Simulation summary

transition-state theory on r²SCAN+rVV10 gives an isolated Cu adatom on Al(111) with 25% Pb in the top layer (remark: not checked against measurements; the adatom is metastable, as it's lower once it enters or rearranges the surface; the added element's arrangement is assumed; the prefactor is assumed, and may be tenfold off) a rate per path of exchange with a surface atom (25 °C) of 15000 s⁻¹, a rate per path of exchange with a surface atom (100 °C) of 720000 s⁻¹, a rate per path of exchange with a surface atom (250 °C) of 6.2e+07 s⁻¹ and a rate per path of exchange with a surface atom (400 °C) of 7.3e+08 s⁻¹.